First-principles data

* Co1 F1 S1 in P2/m, monoclinic: DFT (r2SCAN) RMS atomic displacement (F, a axis, 298 K) 0.097 angstrom, rms displacement of F along the b axis at 298 K 0.097 angstrom, root-mean-square displacement of fluorine along the c axis at 298 K 0.096 angstrom
* HgZnS2 in I-42d: r2SCAN + spin-orbit coupling (remark: The undoped crystal's own electrons and holes change the coefficient by 10 μV/K or more up to 10¹⁸ per cm³ at 900 K, and the second set's often at heavier doping and lower temperature too. Those values hang on the gap, and on giving electrons and holes the same relaxation time. r2SCAN usually makes a gap too narrow. HSE06 gives these bands a gap of 1.62 eV) undoped conductivity σ divided by scattering time τ at 600 K 0.00037 ×10¹⁸ per Ω m s, undoped conductivity σ divided by scattering time τ at 900 K 0.016 ×10¹⁸ per Ω m s
* M′-samarium orthotantalate: DFT (r2SCAN) vibrational free energy F<sub>vib</sub> at T = 50 K 66 meV/atom, vibrational free energy F<sub>vib</sub> at T = 100 K 65 meV/atom, vibrational free energy F<sub>vib</sub> at T = 200 K 55 meV/atom, vibrational free energy F<sub>vib</sub> at T = 298 K 38 meV/atom, vibrational free energy F<sub>vib</sub> at T = 600 K -50 meV/atom, vibrational free energy F<sub>vib</sub> at T = 1000 K -223 meV/atom
* Ca3 Co1 O6 Rh1 in P-1, triclinic: r2SCAN+U square root of the per-axis mean-square displacement (MSD) of Ca at 0 K 0.047 angstrom, square root of the per-axis mean-square displacement (MSD) of Co at 0 K 0.047 angstrom, square root of the per-axis mean-square displacement (MSD) of Rh at 0 K 0.030 angstrom, square root of the per-axis mean-square displacement (MSD) of O at 0 K 0.059 angstrom